Simulation summary

Measurements on Ti3S (phase not stated) find a band gap of 0 eV (metallic, no gap). With DFT-PBEsol, we obtain for Ti3S [P6322] a computed band gap of 0.00 eV.